First-principles data

* HfV2C2 [R-3m], +3% uniaxial strain along [11-20]: r²SCAN density of states within about 0.2 eV of the Fermi level 0.396 states/eV per atom, energy relative to the unstrained cell 11.73 meV/atom, uniaxial stress, positive in tension 10.66 GPa